Calculated properties

Ti$_{2}$Ge in P-62m / DFT (r2SCAN) / E$_{f}$: -0.7 eV per atom
B2 ScAl in Pm-3m, (110) surface / DFT (r2SCAN) / work function: 3.7 eV